crystal, symmetry, case, theory, remark, result
CaLa(110), P4/nmm, 7.9 Å thin film, WC, -, work function 1.82 eV
AgCu3(100), P4/nmm, 6.8 Å thin film, SG4, -, computed band gap 0.00 eV
Ir2Ni8Zn, C2/m, -, BEEF-vdW, -, density of states within about 0.4 eV of the Fermi level 1.532 states/eV per atom
Zr2ZnN, Cmcm, -, r2SCAN+SOC, -, density of states within about 0.2 eV of the Fermi level 0.449 states/eV per atom
Mn2As2O7, C2/m, "(110) surface, 5.2 Å film", BLYP+U, not the ground state; doubtful: it includes the strain energy of another functional's geometry, surface energy 0.31 J/m2
AuGaSe2, P4_2/m, -, HSE06 hybrid DFT, -, lattice constant a 6.527 Å; lattice constant c 6.396 Å; density 5.175 g/cm³; mean distance to the nearest neighbour 2.430 Å; shortest distance between two atoms 2.425 Å
Ti3Se3S2Te, Cm, -, HSE06+D3(BJ), doubtful: it includes the strain energy of another functional's geometry, energy of mixing from Ti3S5Te and Ti3Se5Te in the P31m structure -3.824 meV/atom
Y3AlC3, Pmma, "B substituting for C (next to 1 Al), 1 in 12", DFT (PBEsol), -, density of states within about 0.4 eV of the Fermi level 0.337 states/eV per atom
HfZrCu3, Cmcm, "(001) surface, 8.4 Å film", HSE06 hybrid DFT, -, density of states within about 0.2 eV of the Fermi level 0.678 states/eV per atom
ordered K2SiAs0.5P1.5, Cm, -, vdW-DF3-opt1, -, formation energy -0.52 eV/atom
NbW2Mo, F-43m, "(110) surface, 6.7 Å film", r2SCAN+SOC, -, density of states within about 0.2 eV of the Fermi level 0.959 states/eV per atom
ordered Ga0.5Al1.5BP3, C2, "As-on-P substitution (AsP) (next to 2 Al and 2 B), site fraction 1/18", r2SCAN+D3(BJ), doubtful: the cell isn't fully relaxed, substitution energy 0.34 eV
NiAgAl3, R3m, "(11-20) surface, 5.7 Å film", r2SCAN meta-GGA, -, density of states within about 0.2 eV of the Fermi level 0.593 states/eV per atom
scheelite LuVO4, -, "Cu-on-vanadium substitution (Cu_V), site fraction 1/4", HISS, -, computed gap between filled and empty levels 0.793 eV; net spin moment of the cell 2 μB; largest spin moment on one atom 0.708 μB
TiMoN2, P-3m1, "C-on-N substitution (CN), site fraction 1/18", r2SCAN meta-GGA, -, density of states within about 0.4 eV of the Fermi level 0.473 states/eV per atom
Li2SiO3, Cmc2_1, "neutral Li on the Si site (LiSi), 36-atom supercell", DFT (PBEsol), -, net spin moment of the cell 3 μB; largest spin moment on one atom 0.804 μB
Y3Pd8Au, Cm, "Cu substituting for Pd (site 4 of 4), 1 in 24", DFT (PBEsol), "doubtful: the cells may differ in a second way, such as a distortion that only some of them made, so their differences needn't come from the stated change", density of states within about 0.4 eV of the Fermi level 0.477 states/eV per atom
K2HOBr(100), P2_1/m, 6.3 Å thin film, DFT (PBEsol), -, surface energy 0.19 J/m2
TaRhCoZn, I-4m2, -, HISS, -, density of states within about 0.4 eV of the Fermi level 0.244 states/eV per atom
Pb3GeSe4, Pm, -, rVV10, doubtful: the gap is so narrow that the bands may be inverted, hole mass (harmonic mean over directions) 0.221 m_e
Ti6CN2, P4_2/mnm, "P-on-N substitution (PN), site fraction 1/8", DFT (PBEsol), -, substitution energy 3.11 eV
HC2N3, Cmc2_1, "neutral interstitial N (N_i), relative to the pure elements, supercell of 48 atoms", PET-OMat-S (machine-learned potential), -, formation energy 6.69 eV
Ca3La5Se8, R-3m, "neutral La vacancy (VLa) (site 3 of 3), 32-atom supercell", r2SCAN meta-GGA, -, density of states within about 0.4 eV of the Fermi level 0.393 states/eV per atom
Ge3Bi2Te6, P1, -, vdW-DF-cx, -, density of states within about 0.4 eV of the Fermi level 0.268 states/eV per atom
CdIn2GeO6, R3, -, HSE12, -, computed widest gap near the Fermi level 3.142 eV; computed gap between filled and empty levels 3.142 eV
Fe3Si, Fm-3m, -, PBEsol+DMFT, -, largest lasting moment of a d shell in the paramagnet 2.308 μB; largest instantaneous moment of a d shell 2.582 μB
Pt4Pd4Bi, I4/mmm, -, DFT (PBEsol), -, elastic constant C33 257.8 GPa; elastic constant C44 80.36 GPa; Poisson's ratio (Hill average) 0.384; longitudinal speed of sound in a polycrystal 4.097 km/s; transverse speed of sound in a polycrystal 1.778 km/s; elastic Debye temperature 238.9 K
YNi4Ga2Al, R-3m, -, DFT (PBEsol), -, lowest optical phonon at the zone centre (negative if imaginary) 89.48 cm⁻¹
Co2AgSn4, R-3m, -, DFT (PBEsol), -, density of states within about 0.2 eV of the Fermi level 0.533 states/eV per atom; shear modulus (Hill average) 44.99 GPa; Young's modulus (Hill average) 117.9 GPa; elastic constant C11 155.6 GPa; elastic constant C12 80.74 GPa; elastic constant C13 71.06 GPa
MgPtIn, F-43m, -, DFT (PBEsol), -, bulk modulus 93 GPa
Y2NbIr3, P6_3/mmc, "Ta-on-Y substitution (TaY), site fraction 1/12", TM, -, density of states within about 0.4 eV of the Fermi level 0.698 states/eV per atom
Fe4NiAl5, P4/mmm, "(110) surface, 6.1 Å film", BEEF-vdW, -, magnetic moment 0.63 μB/atom